DFT results

Task: estimate the r2SCAN result for cubic LiGa₆As₉ (F-43m, #216).
Answer: cell volume per atom 22.9 Å³/atom